compound & case & method & remark & result \\
\hline
heavily boron-doped 3C-SiC (F-43m, doping concentration 1.8×10²¹ cm⁻³, 3.7% C-site substitution) & neutral dopants in a periodic supercell, undoped r2SCAN lattice parameters, without SOC & TASK on r2SCAN geometries & not checked against measurements; its carriers are neither clearly free nor bound; the valence band edge is ill-defined & doping-induced valence-band-edge shift ΔEv for the lowest split component (minority spin) -0.299 eV; spectral weight of the lowest-lying minority-spin level derived from the valence-band edge 46 %; ΔE on doping, 2nd-lowest split VBM level (minority spin) 0.574 eV; spectral weight of the second-lowest-energy component of the split valence band maximum in the minority-spin channel 53 % \\
bismuth-doped 4H-SiC (P6_3mc) containing 1.0×10²¹ cm⁻³ of substitutional Bi_C (2.08% of that sublattice) & charge-neutral periodic doping, hexagonal site bonded to 4 silicon atoms, cell fixed to the undoped r2SCAN lattice, dopant site symmetry 3m, no spin-orbit interaction & r2SCAN meta-GGA & not checked against measurements; another form is close in energy, and other methods may prefer it; the valence band edge is ill-defined & energy shift upon doping of the lowest component of the split valence band maximum -0.297 eV; weight of the lowest split VBM level in the spectral function 48 %; energy of the second-lowest VBM-derived level in the doped crystal relative to the undoped VBM 0.409 eV; weight of the second-lowest split VBM level in the spectral function 45 % \\
nitrogen-doped diamond (Fd-3m, 1.56% of C sites substituted, 2.8×10²¹ cm⁻³) & periodically repeated neutral impurity with 3m point symmetry, at the pure host's r2SCAN lattice constants, SOC not included & HSE06 on r2SCAN geometries & not checked against measurements & doping-induced valence-band-edge shift ΔEv for the lowest split component (minority spin) -0.102 eV; spectral weight of the lowest-lying minority-spin level derived from the valence-band edge 66 %; ΔE on doping, 2nd-lowest split VBM level (minority spin) 0.189 eV; spectral weight of the second-lowest-energy component of the split valence band maximum in the minority-spin channel 30 % \\
B-doped InGaZnO4 (R3m, 25% of Ga sites substituted, 3.1×10²¹ cm⁻³) & crystal with Ga and Zn in separate layers, periodic array of neutral dopants, at the undoped r2SCAN lattice, site symmetry 3m, no spin-orbit coupling & TASK on r2SCAN geometries & not checked against measurements; the valence band edge is ill-defined & energy shift upon doping of the lowest component of the split valence band maximum -0.285 eV; weight of the lowest split VBM level in the spectral function 20 %; energy of the second-lowest VBM-derived level in the doped crystal relative to the undoped VBM 0.327 eV; weight of the second-lowest split VBM level in the spectral function 45 % \\